GeS₂ (P4₂/nmc), selenium substitutional on germanium, substitution level 1/8 by r2SCAN+D3(BJ) => ΔE_sub 2.74 eV
laitakarite (Bi₄Se₃) (R3̄m), oxygen substitutional on selenium (3-fold site), substitution level 1/12 by r2SCAN+D3(BJ) => lattice parameter a 4.234 Å, unit cell dimension c 40.47 Å, average of the 3 shortest interatomic distances from the doping site 2.316 Å, volumetric strain based on volume per atom -2.215 %